DFT results

Formula & Symmetry & System & Theory & Remark & Result \\
\hline
cubic Al3Fe2Si & Fd-3m, No. 227 & platinum dopant on an iron site, 1 in 8 & r2SCAN & doubtful: the cells may be in different spin or electronic states, so their differences needn't come from the stated change & lattice constant a 10.78 Å; mean distance from the doped site to its 12 nearest neighbours 2.644 Å; change in volume per atom 3.209 % \\
AlB2-type MgB2 & P6/mmm & S substituting for B, 1 in 48 & r2SCAN & - & lattice constant a 3.081 Å; lattice constant c 3.527 Å; mean distance from the doped site to its 3 nearest neighbours 1.947 Å; change in volume per atom 1.305 % \\
rhombohedral Cd2O5Zn3 & R-3m, No. 166 & manganese dopant on a zinc site (site 1 of 2), 1 in 12 & r2SCAN & - & lattice constant a 3.135 Å; lattice constant c 38.93 Å; mean distance from the doped site to its 6 nearest neighbours 2.175 Å; change in volume per atom 0.585 % \\
monoclinic CGd3I3 & P21/m, No. 11 & yttrium dopant on a gadolinium site (3-fold site), 1 in 12 & PBEsol & - & lattice constant a 8.567 Å; lattice constant b 3.877 Å; lattice constant c 11.62 Å; mean distance from the doped site to its 3 nearest neighbours 2.564 Å; change in volume per atom -0.176 % \\